Crystal  Symmetry  Method  Compression modulus [GPa]
Fr3HBr2  P-3m1  DFT-HSE06  9
AgPd2Sn4  R-3m  PET-OMat-S (machine-learned potential)  71